{"compound": "ordered ZnS₀.₅Se₀.₂₅Te₀.₂₅", "space_group": "I4̄", "method": "PET-MAD-S 1.6 (machine-learned potential)", "bulk modulus [GPa]": 63}
{"compound": "Ir₄ScY₃", "space_group": "P4/mmm", "method": "GGA-PBEsol", "bulk modulus [GPa]": 153}
{"compound": "fluorite-type PtAl2", "space_group": "Fm-3m", "method": "PET-OMAD-S (machine-learned potential)", "bulk modulus [GPa]": 133}
{"compound": "Cd₂MgO₆W", "space_group": "R3", "method": "PET-OMat-S (machine-learned potential)", "bulk modulus [GPa]": 124}
{"compound": "CNO₂Sc₄", "space_group": "I4/mmm", "method": "MACE-MPA-0 (machine-learned potential)", "bulk modulus [GPa]": 184}
{"compound": "C₄CrSi₂Ti", "space_group": "P3m1", "method": "MACE-MPA-0 (machine-learned potential)", "bulk modulus [GPa]": 155}
{"compound": "AgAuMgPd", "space_group": "Pmmm", "method": "PET-OMAD-S (machine-learned potential)", "bulk modulus [GPa]": 121}
{"compound": "ordered HgGe₀.₅Si₀.₅As₂", "space_group": "I4̄2m", "method": "GGA-PBEsol", "bulk modulus [GPa]": 62}